trigonal Sn2CuAu in P-3m1, trigonal by DFT (PBEsol) -> DOS near E_F (about ±0.2 eV) 0.321 states/eV per atom
C14 SrMg2 in P63/mmc, (10-10) surface, 16.7 Å film by WC -> DOS near E_F (about ±0.2 eV) 0.821 states/eV per atom
Au, thin (111)-oriented layer, t ≈ 12 Å, outermost Au atoms replaced with Ni by DFT (r2SCAN) -> DOS near E_F (about ±0.2 eV) 0.494 states/eV per atom, spin polarization around the Fermi energy -44.86 %, maximum local spin moment 0.944 μB
CdO in Fm-3m, (001) surface, 11.6 Å film by revPBE+D3(BJ) -> DOS near E_F (about ±0.2 eV) 0.043 states/eV per atom
orthorhombic NbTi4N5 (001) in Immm, orthorhombic, 22.8 Å slab by PW91 -> DOS near E_F (about ±0.2 eV) 0.449 states/eV per atom
B2 CoAl in Pm-3m, (110) surface, 12.0 Å film by PW91 -> DOS near E_F (about ±0.2 eV) 0.504 states/eV per atom
SnSi2CGe2 in Imm2, (010) surface, 7.7 Å film by DFT (PBE) -> DOS near E_F (about ±0.2 eV) 0.403 states/eV per atom
α-Cr (111), 4.9 Å slab by r2SCAN+rVV10 -> DOS near E_F (about ±0.2 eV) 1.189 states/eV per atom
rhombohedral MnNi (10-10) in R-3m, rhombohedral, 3.5 Å slab by DFT (PBE) (remark: doubtful) -> DOS near E_F (about ±0.2 eV) 2.194 states/eV per atom
cubic Mo in Im-3m, cubic by DFT (r2SCAN) -> DOS near E_F (about ±0.2 eV) 0.562 states/eV per atom, Fermi-surface average of v_F 8.409 10⁵ m/s
orthorhombic PbSi2Ge3 in Imm2, orthorhombic by AM05 -> DOS near E_F (about ±0.2 eV) 0.063 states/eV per atom
rock-salt TiN in Fm-3m, (001) surface, 8.4 Å film by DFT (PBEsol) -> DOS near E_F (about ±0.2 eV) 0.549 states/eV per atom
monoclinic MoTiSi4 (001) in P2/c, monoclinic, 8.9 Å slab by DFT (PBEsol) -> DOS near E_F (about ±0.2 eV) 0.580 states/eV per atom
rhombohedral Al4CuRu in R-3m, rhombohedral by DFT (r2SCAN) -> DOS near E_F (about ±0.2 eV) 0.356 states/eV per atom
rhombohedral Zr3N2 in R-3c, rhombohedral by DFT (PBE) -> DOS near E_F (about ±0.2 eV) 0.415 states/eV per atom
fluorite-type Al2Cu in Fm-3m, (110) surface, 4.0 Å film by PBEsol+D3(BJ) (remark: doubtful: the k-mesh, or the interpolation on it, may be too coarse) -> DOS near E_F (about ±0.2 eV) 0.426 states/eV per atom
tetragonal IrSnO4 (110) in I41md, tetragonal, 6.9 Å slab by DFT (PBE) -> DOS near E_F (about ±0.2 eV) 0.388 states/eV per atom
cubic Ni2Si (110) in Fm-3m, cubic, 5.6 Å slab by DFT (PBEsol) -> DOS near E_F (about ±0.2 eV) 0.387 states/eV per atom
orthorhombic FeCo (100) in Cmmm, orthorhombic, 5.6 Å slab by DFT (PBE) -> DOS near E_F (about ±0.2 eV) 1.090 states/eV per atom, spin polarization around the Fermi energy -68.99 %, maximum local spin moment 2.933 μB
B20 AlPd (001), 7.4 Å slab by DFT (PBEsol) -> DOS near E_F (about ±0.2 eV) 0.317 states/eV per atom
cubic AcH2 (111) in Fm-3m, cubic, 10.1 Å slab by r2SCAN+rVV10 -> DOS near E_F (about ±0.2 eV) 0.197 states/eV per atom
B2 ScMg (110) in Pm-3m, cubic, 15.1 Å slab by DFT-LDA -> DOS near E_F (about ±0.2 eV) 1.467 states/eV per atom
KNaGe7 in P3m1, (11-20) surface, 12.6 Å film by DFT (r2SCAN) -> DOS near E_F (about ±0.2 eV) 0.215 states/eV per atom
tetragonal AgTi2 (110) in I4/mmm, tetragonal, 16.1 Å slab by DFT-LDA -> DOS near E_F (about ±0.2 eV) 1.201 states/eV per atom
monoclinic ordered In0.5Ga0.5Sb in Cm, monoclinic by DFT (PBEsol) -> DOS near E_F (about ±0.2 eV) 0.394 states/eV per atom, Fermi-surface average of v_F 9.065 10⁵ m/s
trigonal Nb2C (11-20) in P-3m1, trigonal, 4.7 Å slab by DFT (PBE) -> DOS near E_F (about ±0.2 eV) 0.871 states/eV per atom
orthorhombic Ni5Pt (100) in Cmmm, orthorhombic, 3.6 Å slab by DFT (PBE) -> DOS near E_F (about ±0.2 eV) 1.633 states/eV per atom, spin polarization around the Fermi energy -78.88 %, maximum local spin moment 0.800 μB
tetragonal Ni4ZrAs2 (001) in P42/mnm, tetragonal, 3.7 Å slab by DFT-LDA -> DOS near E_F (about ±0.2 eV) 1.021 states/eV per atom
orthorhombic VTa2C3 in Immm, orthorhombic by DFT (r2SCAN) -> DOS near E_F (about ±0.2 eV) 0.420 states/eV per atom
orthorhombic Al2NiCo in Pmma, orthorhombic by DFT (PBE) -> DOS near E_F (about ±0.2 eV) 0.551 states/eV per atom
orthorhombic ordered Zr0.25Ti1.75N (010) in Amm2, orthorhombic, 10.5 Å slab by DFT (PBE) -> DOS near E_F (about ±0.2 eV) 0.828 states/eV per atom
hexagonal AlHf (11-20) in P-6m2, hexagonal, 10.7 Å slab by DFT (PBE) -> DOS near E_F (about ±0.2 eV) 0.638 states/eV per atom